DFT results

According to r2SCAN, an O atom (bonded to 2 In, 1 Ga and 1 Zn; to 2 In and 2 Ga without the defect; 2.44 Å from the defect) at an O vacancy holding two H (charge 0; as two H on metals; the missing O was bonded to 1 In and 2 Ga; nearest metals Ga at 2.0 Å, Ga at 2.0 Å, In at 2.4 Å, Zn at 2.9 Å and Zn at 3.0 Å) in glassy InGaZnO$_4$ (remark: not checked against measurements; a learned potential made the glass; with the core hole its sign may differ) has an initial-state O 1s core-level binding energy shift relative to the O average in the defect-free film of 0.20 eV and an initial-state contribution to the O 1s binding energy shift, referenced to the same atom with no defect present of 0.22 eV.
According to HSE06, H at an interstitial site complexed with C incorporated on the Si sublattice in low quartz (silica) (charge 0, spin 1/2, about C1 symmetry, nucleus: O with 1 C at 1.38 Å and 1 Si at 1.65 Å, 1.38 Å from the atom with the most spin) (remark: this charge is never the stable one) has an isotropic ¹⁷O HFCC of -11.4 MHz, an electron–nuclear dipolar coupling constant T for ¹⁷O (A∥ = A$_{iso}$ + 2T) of -16.0 MHz, a ¹⁷O quadrupolar coupling constant C$_Q$ of -9.09 MHz, an EFG asymmetry (V$_{xx}$ − V$_{yy}$)/V$_{zz}$ of 0.55, an atomic spin population (Voronoi partitioning) of 0.083 electrons and a spin-up minus spin-down s occupation in the atom's PAW sphere of 0.002 electrons.